Simulation summary

Q: What does LDA give for CoIn2 (P4/mmm)?
A: The average DOS within approximately ±0.4 eV of the Fermi level is 0.685 states/eV per atom.

Task: estimate the HSE06 result for Ti4WRu3 (P4/mmm).
Answer: average DOS within approximately ±0.4 eV of the Fermi level 0.393 states/eV per atom, Hill-averaged shear modulus GH 110.1 GPa, VRH Young's modulus 285.2 GPa, elastic constant C11 407.7 GPa, elastic constant C12 165.7 GPa and elastic constant C13 136.6 GPa